{"formula": "YInGe2O7", "sg": "C2", "xc": "LDA", "remark": "doubtful: it includes the strain energy of another functional's geometry", "energy of mixing from In2Ge2O7 and Y2Ge2O7 in the C2/m structure [meV/atom]": -6.508}